First-principles data

trigonal Ag2I6Tc in P-31m
functional: r²SCAN+rVV10
formation energy: -0.19 eV/atom

rhombohedral Be15Cu2Sc2 in R-3m
functional: DFT (PBE)
net magnetic moment: 0.00 μB/atom

monoclinic Cl6K2NbV in C2/m
functional: r²SCAN+U
net magnetic moment: 0.00 μB/atom

RbMgZr2F11 in Cm
functional: r2SCAN meta-GGA
density: 4.08 g/cm³
energy above competing phases: 14 meV/atom
cohesive energy: 5.46 eV/atom

rhombohedral CsF6P in R-3
functional: HSE06 hybrid DFT
computed least direct gap: 10.02 eV

orthorhombic GaInS3 in Cmc21
functional: DFT (PBE)
density: 4.09 g/cm³
cohesive energy: 3.27 eV/atom

Ag2PbSnI6 in R3
functional: r²SCAN+rVV10
formation energy: -0.46 eV/atom

trigonal Cs3Mo2O8Tl in P-3m1
functional: r2SCAN meta-GGA
density: 4.84 g/cm³
energy above competing phases: 43 meV/atom
cohesive energy: 4.82 eV/atom

tetragonal Fe2HfSi2 in I4/mmm, spin-restricted
functional: r2SCAN meta-GGA
volume: 13.3 Å³/atom

K2Mg2AsP in P4/nmm
functional: HSE06 hybrid DFT
computed band gap: 2.27 eV

orthorhombic Cs4LiNi3O8 in Amm2
functional: r2SCAN meta-GGA
density: 3.98 g/cm³
energy above competing phases: 109 meV/atom
cohesive energy: 3.82 eV/atom

BaCu2O2 in C222
functional: DFT (PBEsol)
net magnetic moment: 0.00 μB/atom